Calculated properties

Q: What does PET-OMat-S (machine-learned potential) give for the (100) surface of TiPdAlAs (Pmn21) (3.6 Å film)?
A: The surface energy is 1.06 J/m2.

Task: estimate the SevenNet-l3i5 (machine-learned potential) result for Hf2TiVO8 (P-1).
Answer: bulk modulus 215 GPa